Calculated properties

r2SCAN+rVV10 predicts that an anatase cell of 12 TiO2 units in which beryllium replaces 1 of the titanium atoms and 1 oxygen atom is missing (most stable ordering identified (Cm), optimized at zero stress) (remark: not checked against measurements) has an average Ti bond length of 1.923 Å, an effective co-ordination number of titanium of 5.5, an average Be bond length of 1.661 Å and an effective co-ordination number of beryllium of 4.
r2SCAN+rVV10 predicts that an anatase cell of 8 TiO2 units in which indium replaces 2 of the titanium atoms and 1 oxygen atom is missing (lowest-energy configuration found, zero stress, space group P1) (remark: not checked against measurements; the anatase cell is probably only metastable; the anatase cell is partly reconstructed) has an average Ti bond length of 1.904 Å, an effective co-ordination number of titanium of 4.8, an average In bond length of 2.154 Å and an effective co-ordination number of indium of 6.
r2SCAN+rVV10 gives anatase TiO2 with 4 Ga for Ti and 2 O vacancies in 8 formula units (lowest arrangement found, stress-free, space group P1) (remark: not checked against measurements; the anatase cell is probably only metastable; the anatase cell is partly reconstructed) an average Ti bond length of 1.922 Å, an effective co-ordination number of titanium of 5.1, an average Ga bond length of 1.883 Å and an effective co-ordination number of gallium of 4.5.
r2SCAN+rVV10 gives anatase-structured TiO2 (film orientation: (001), biaxial strain: -2%, SG: I41/amd) (remark: not checked against measurements) an average Ti bond length of 1.931 Å, a shortest bond distance involving titanium of 1.904 Å, an effective co-ordination number of titanium of 5.9, a maximum deviation of titanium from its ideal crystallographic position of 0.00 Å and a maximum deviation of oxygen from its ideal crystallographic position of 0.04 Å.